DFT results

When V3Ru5 [Pbam] is calculated with GGA-PBEsol, the D(E) averaged from about 0.4 eV below to about 0.4 eV above E$_{F}$ is 0.602 states/eV per atom, the polycrystalline shear modulus in the Voigt-Reuss-Hill approximation is 125.0 GPa, the E$_{VRH}$ is 327.5 GPa, the Poisson's ratio (Voigt–Reuss–Hill average) is 0.310, the longitudinal wave velocity of the polycrystalline aggregate is 6.632 km s⁻¹ and the polycrystalline transverse sound velocity is 3.482 km s⁻¹. We ran r²SCAN on S substituting for Se (4-fold site) in Rh4InSe8 [I-4m2] (1 in 16) and found that its unit-cell edge length a is 7.460 angstrom, its lattice parameter c is 10.57 angstrom, its average bond length at the dopant site (4 nearest neighbors) is 2.470 angstrom and its per-atom volume change ΔV/V$_{0}$ is -1.289 %. We ran PET-OMAD-S (machine-learned potential) on MgZn$_{5}$S$_{2}$Se$_{4}$ [Cm] and found that its volume is 21.9 Å³ per atom. We ran HSE on Mn3FeB2C2 [Pm] and found that its formation enthalpy is 0.14 eV atom⁻¹.